Within PBE, LaBiGa2O6 in P4/mmm is found to have a lowest optical phonon at the zone centre (negative if imaginary) of -167.2 cm⁻¹, a mean electronic relative permittivity of 6.606, a long-wavelength refractive index (mean over directions) of 2.570 and a birefringence (extraordinary less ordinary index) of -0.057.
Within MACE-MPA-0 (machine-learned potential), MoNi in P4/mmm is found to have a lowest optical phonon at the zone centre (negative if imaginary) of 66.77 cm⁻¹.
Nb2RuCu in P4/mmm was studied in PET-OMat-S (machine-learned potential), where its lowest optical phonon at the zone centre (negative if imaginary) equals 99.30 cm⁻¹.
Mg3CdZn2S6 in P3m1, trigonal (at the lattice parameters of Mg3CdZn2Se6) was studied in PBE, where its lowest optical phonon at the zone centre (negative if imaginary) equals 36.77 cm⁻¹, its mean electronic relative permittivity equals 5.105 and its long-wavelength refractive index (mean over directions) equals 2.260.
SbAs in R3m was studied in PBEsol, where its lowest optical phonon at the zone centre (negative if imaginary) equals 116.8 cm⁻¹.
AlBN2 in P3m1, trigonal (uniaxial strain ∥ [0001]: +2.4%, transverse dimensions constant) was studied in CHGNet 0.3.0 (machine-learned potential), where its lowest optical phonon at the zone centre (negative if imaginary) equals -246.7 cm⁻¹.
SnZnO2 in P4/mmm was studied in MACE-MPA-0 (machine-learned potential), where its lowest optical phonon at the zone centre (negative if imaginary) equals -244.4 cm⁻¹.
CaBaSn2O6 in P4/mmm, tetragonal was studied in rigid-ion Morse (force field), where its lowest optical phonon at the zone centre (negative if imaginary) equals -42.28 cm⁻¹.
Within PBE, InGaAsSb in Pmm2, orthorhombic (-2.4% biaxial strain parallel to (001)) is found to have a lowest optical phonon at the zone centre (negative if imaginary) of 46.09 cm⁻¹.
Within PET-OMat-S (machine-learned potential), CdGaGeH in P3m1, trigonal is found to have a lowest optical phonon at the zone centre (negative if imaginary) of -154.1 cm⁻¹.
Within MACE-MPA-0 (machine-learned potential), KCaHfNbO6 in F-43m, cubic is found to have a lowest optical phonon at the zone centre (negative if imaginary) of -179.8 cm⁻¹.
BaAlGeH in P3m1, trigonal (under uniaxial strain of -2.25% in the [0001] direction) was studied in PBEsol, where its lowest optical phonon at the zone centre (negative if imaginary) equals 111.5 cm⁻¹.
Within PBE, InGaSb2 in P3m1, trigonal (under uniaxial strain of -1.5% in the [1-100] direction) is found to have a lowest optical phonon at the zone centre (negative if imaginary) of 31.49 cm⁻¹.
NiRu3Si8 in Pm-3m, cubic was studied in PET-OMat-S (machine-learned potential), where its lowest optical phonon at the zone centre (negative if imaginary) equals 86.05 cm⁻¹.
vacancy-ordered double perovskite Cs2PdI6 (under uniaxial strain of -2% in the [110] direction) was studied in MACE-MPA-0 (machine-learned potential), where its lowest optical phonon at the zone centre (negative if imaginary) equals 21.00 cm⁻¹.
tetragonal SrTiO3 in I4/mcm (+0.75% biaxial strain in the (001) plane) was studied in PBEsol, where its lowest optical phonon at the zone centre (negative if imaginary) equals -111.6 cm⁻¹, its mean electronic relative permittivity equals 6.381 and its long-wavelength refractive index (mean over directions) equals 2.526. Measurements on unstrained SrTiO3 (cubic, Pm-3m) find a refractive index of 2.41 (298 K). Measurements on unstrained SrTiO3 (perovskite, Pm-3m) find an electronic permittivity of 5.2.
Within PBE, K8Te3Se in Pm-3m, cubic is found to have a lowest optical phonon at the zone centre (negative if imaginary) of 57.00 cm⁻¹, a mean electronic relative permittivity of 3.446, a long-wavelength refractive index (mean over directions) of 1.856 and a birefringence (extraordinary less ordinary index) of 0.000.
γ-titanium monohydride in P42/mmc, tetragonal (+1.5% biaxial strain parallel to (001)) was studied in PET-OMAD-S (machine-learned potential), where its lowest optical phonon at the zone centre (negative if imaginary) equals 182.1 cm⁻¹.
CSi3 in P3m1, trigonal (under uniaxial strain of +0.5% in the [0001] direction) was studied in PBE, where its lowest optical phonon at the zone centre (negative if imaginary) equals 138.1 cm⁻¹.
Within PBE+D3(BJ), Ga4Te3S in P3m1, trigonal (-2% biaxial strain parallel to (0001)) is found to have a lowest optical phonon at the zone centre (negative if imaginary) of 17.67 cm⁻¹.
CdHg5Te6 in Pm was studied in PBE, where its lowest optical phonon at the zone centre (negative if imaginary) equals 18.39 cm⁻¹.
Within SevenNet-l3i5 (machine-learned potential), Tl3AsO3 in R3m, rhombohedral is found to have a lowest optical phonon at the zone centre (negative if imaginary) of 21.83 cm⁻¹.
HgZnSeTe in P3m1, trigonal was studied in PBE, where its lowest optical phonon at the zone centre (negative if imaginary) equals 29.96 cm⁻¹.
MgN2 in I4/mmm, tetragonal was studied in PET-OMAD-S (machine-learned potential), where its lowest optical phonon at the zone centre (negative if imaginary) equals 233.3 cm⁻¹.